With r²SCAN+rVV10, we obtain for cubic La7Te8 [P4332] a formation energy of -1.8 eV/atom.
Calculations on rhombohedral Ge3Te4 [R-3m] with r²SCAN+rVV10 yield a volume of 27 Å³ per atom.
Calculations on monoclinic Bi2CaO4 [C2/c] with hybrid DFT (HSE06) yield a theoretical Eg of 3.7 eV.
Calculations on the (10-2) surface of NaCaIn4N4 [P2/m] with r²SCAN+rVV10 yield a workfunction of 3.5 eV.